HSE run on tetragonal Al2TaTi (space group P4/mmm, no. 123), neutral V_Al, 32-atom cell, from the pure elements (remark: doubtful: it includes the strain energy of another functional's geometry) finished: formation energy = 3.3 eV
BEEF-vdW run on orthorhombic CoFe3Ni3Pt (space group Fmmm, no. 69), neutral V_Fe (next to 2 Co, 2 Fe, 6 Ni and 2 Pt), 32-atom cell, from the pure elements (remark: doubtful: it includes the strain energy of another functional's geometry) finished: formation energy = 1.4 eV
GGA-PBEsol run on hexagonal Al2PTi6 (space group P-62m, no. 189), neutral Al_Ti (14-fold site), 54-atom cell, from the pure elements finished: formation energy = 0.3 eV
BLYP run on monoclinic La4SSeTe2 (space group P2/m, no. 10), neutral V_La (next to 1 S, 2 Se and 3 Te), 32-atom cell, from the pure elements (remark: doubtful: it includes the strain energy of another functional's geometry) finished: formation energy = 1.2 eV